According to PET-OMAD-S (machine-learned potential), ZrTiSn [P4/nmm] has an incompressibility of 105 GPa.